{"formula": "InGaZnO4", "sg": "P2/m", "case": "vacancy of Ga, Ga and Zn ordered in rows, charge 0, spin 1/2, about C1 symmetry, nucleus: Zn with 5 O at 1.95 to 2.24 Å, 2.94 Å from the atom with the most spin", "xc": "HSE06", "remark": "the state is in doubt; the isotropic part lacks core polarization", "principal ⁶⁷Zn hyperfine value (smallest in size) [MHz]": -5.70, "principal ⁶⁷Zn hyperfine value (middle in size) [MHz]": -6.22, "principal ⁶⁷Zn hyperfine value (largest in size) [MHz]": -7.19}
{"formula": "2-atom copper cluster on the α-cristobalite SiO2(101) surface functionalized with 4.9 NH2 groups per nm²", "case": "unreacted on the surface", "xc": "r2SCAN+rVV10", "remark": "this method missed its lab check; may include a change of the surface itself; the surface is metastable, as it has a lower form", "energy of the heaped or upright form less the flat-lying form [eV]": 0.19}